{"compound": "cyclo[CH₂CHCHCH₂CHCHCHCH](ads) + O(ads) → cyclo[CH₂CHCHCHCHCHCHCH](ads) + OH(ads) on Cu(111)", "method": "optB88-vdW//rev-vdW-DF2", "remark": "not checked against measurements", "reaction energy relative to isolated adsorbed species, without coadsorbate interactions [eV]": -0.70}
{"compound": "OH-terminated amorphous HfO₂ (6.7 OH nm⁻²)", "system": "reaction [C6H5S]* + HfCp(NMe2)3 → NMe2* + [C6H5S]Hf(C5H5)(NMe2)2 (HfCp(NMe2)3 = (cyclopentadienyl)tris(dimethylamido)hafnium) at a full inhibitor layer of benzenethiol (bound by PhSH + OH* → C6H5S* + H2O; 4.2 per nm²), less one molecule per cell,, 1.19 nm² cell", "method": "r2SCAN+rVV10", "remark": "not checked against measurements; one patch of a glass that a learned potential made", "energy of the adsorbed products relative to the separated reactants [eV]": -0.61, "energy of the separated products relative to the separated reactants [eV]": -0.04}
{"compound": "AlH(CH₃)₂* dissociation to Al(CH₃)₂* + H* on the RhAl(110) surface exposing both Al and Rh", "method": "RPBE//rev-vdW-DF2", "remark": "this method puts whole depositions too far uphill; a bond is so stretched that an adsorbate may be little more than its pieces", "reaction energy relative to isolated adsorbed species, without coadsorbate interactions [eV]": 0.13}
{"compound": "methylated amorphous SiO2 (a model of SiOCH), with 2.8 Si-CH3 and 1.4 OH per nm²", "system": "reaction EtSH → SEt* + H* (by S-H scission, opening one of the surface's Si-O bonds; EtSH = ethanethiol), 1.45 nm² cell", "method": "optB88-vdW//r2SCAN+rVV10", "remark": "not checked against measurements; one patch of a glass that a learned potential made; the slab may have a lower form", "energy of the adsorbed products relative to the separated reactants [eV]": -0.33}